Calculated properties

| crystal | functional | remark | hop frequency per pathway on the terrace at 25 °C [s⁻¹] | hop frequency per pathway on the terrace at 100 °C [s⁻¹] | hop frequency per pathway on the terrace at 250 °C [s⁻¹] | hop frequency per pathway on the terrace at 400 °C [s⁻¹] |
|---|---|---|---|---|---|---|
| single Mn atom adsorbed at a close-packed step of Au(100) | transition-state theory on RPBE with r²SCAN+rVV10's prefactor | the same calculation in r2SCAN+rVV10 missed its lab check on barriers | 1.9 | 580 | 390000 | 1.5e+07 |